Q: What does DFT-HSE06 give for AlIn$_{3}$Sb$_{4}$ (space group R3m, #160)?
A: The lowest Γ-point phonon frequency excluding acoustic modes (imaginary reported as negative) is 31.63 1/cm.

Q: What does GAM give for ScLaOTe$_{2}$ (space group P4/nmm, #129) (remark: doubtful: it includes the strain energy of another functional's geometry)?
A: The heat of formation is -1.60 eV/atom.

Q: What does SevenNet-l3i5 (machine-learned potential) give for Sn$_{2}$Cd$_{2}$AsSb$_{3}$ (space group C2, #5) (under uniaxial strain of +3% in the [100] direction, other dimensions fixed)?
A: The total energy per atom referenced to zero strain is 4.906 meV per atom and the uniaxial stress (tension positive) is 1.487 GPa.

Q: What does PET-OMAD-S (machine-learned potential) give for BaCaLa2Rh (space group P4/mmm)?
A: The elastic stiffness coefficient c$_{44}$ is 8.72 GPa, the Poisson's ratio ν$_{H}$ in the Hill approximation is 0.314, the longitudinal sound speed in the polycrystalline material is 3.077 km s⁻¹, the v$_{t}$ (polycrystal) is 1.603 km s⁻¹ and the Debye temperature derived from elastic moduli is 161.5 K.

Task: estimate the DFT-PBEsol result for Ga$_{2}$Au$_{2}$MgSr (space group P$\bar{3}$m1, #164).
Answer: near-Fermi-level density of states (DOS, window half-width ≈ 0.2 eV) 0.364 states/eV per atom, Voigt–Reuss–Hill shear modulus 33.04 GPa, VRH-averaged elastic modulus E 85.61 GPa, elastic stiffness coefficient c$_{11}$ 152.8 GPa, elastic stiffness coefficient c$_{12}$ 73.37 GPa and elastic stiffness coefficient c$_{13}$ 29.96 GPa

Task: estimate the DFT-HSE06 result for In$_{2}$Cd$_{5}$S$_{8}$ (space group I$\bar{4}$m2, #119).
Answer: calculated band gap 2.16 eV

Task: estimate the DFT-HSE06 result for AgNa$_{4}$Cl$_{5}$ (space group R$\bar{3}$m, #166).
Answer: calculated min. direct gap 4.536 eV

Q: What does DFT-HSE06 give for In$_{4}$BaGeSi$_{2}$ (space group P4/mmm, #123)?
A: The near-Fermi-level density of states (DOS, window half-width ≈ 0.2 eV) is 0.432 states/eV per atom.

Task: estimate the r²SCAN+D3(BJ) result for AlZn$_{3}$Ag$_{2}$ (space group R$\bar{3}$m, #166).
Answer: near-Fermi-level density of states (DOS, window half-width ≈ 0.2 eV) 0.260 states/eV per atom

Q: What does r²SCAN+D3(BJ) give for BiYO$_{2}$I$_{2}$ (space group P4mm, #99) (biaxially strained by +3% in the (001) plane, cell otherwise fixed)?
A: The mean nearest-neighbour distance is 2.674 Å, the d$_{min}$(O–first shell) is 2.279 Å and the distance from O to its farthest first-shell neighbor is 2.357 Å.

Task: estimate the AM05 result for Zn$_{3}$SrO$_{4}$ (space group Pm$\bar{3}$m, #221).
Answer: near-Fermi-level density of states (DOS, window half-width ≈ 0.2 eV) 0.186 states/eV per atom, Voigt–Reuss–Hill shear modulus 68.56 GPa, VRH-averaged elastic modulus E 176.2 GPa, elastic stiffness coefficient c$_{11}$ 230.2 GPa, elastic stiffness coefficient c$_{12}$ 90.11 GPa and elastic stiffness coefficient c$_{44}$ 67.59 GPa

Q: What does DFT-PBEsol give for FeMn$_{3}$Co$_{4}$ (space group Im$\bar{3}$m, #229)?
A: The heat of formation is 0.01 eV/atom.